{"compound": "(1 1 0) NaPSe3 surface", "space_group": "C2/m", "system": "12.0 Å thick layer", "method": "PBEsol", "surface formation energy [J/m²]": 0.1}
{"compound": "(1 1 0) Ti4AlSb surface", "space_group": "C2/m", "system": "6.8 Å thick layer", "method": "MACE-MPA-0 (machine-learned potential)", "surface formation energy [J/m²]": 1.6}
{"compound": "GaSb", "space_group": "P42/mnm", "system": "(001) surface, 8.7 Å film", "method": "LDA", "remark": "doubtful: it includes the strain energy of another functional's geometry", "surface formation energy [J/m²]": 0.5}
{"compound": "(10-10) Y3Pt2AuZn3 surface", "space_group": "P-62m", "system": "18.9 Å thick layer", "method": "HSE06", "remark": "doubtful: it includes the strain energy of another functional's geometry", "surface formation energy [J/m²]": 1.5}